Computed values

Calculations on K2Se3 [Cmc21] with an optimally tuned hybrid with spin-orbit coupling yield a theoretical bandgap energy of 2.12 eV.

With r²SCAN+rVV10, we obtain for La<sub>2</sub>ScSi<sub>2</sub> [P4/mbm] a ΔE<sub>f</sub> of -0.76 eV/atom.

With r²SCAN+rVV10, we obtain for Bi2O2S [I4/mmm] an atomic volume of 17.5 A^3/atom.

Calculations on ThAg2P2 [P-3m1] with HSE06, on the structure from r²SCAN yield a high-frequency dielectric constant (HSE06) of 13.50.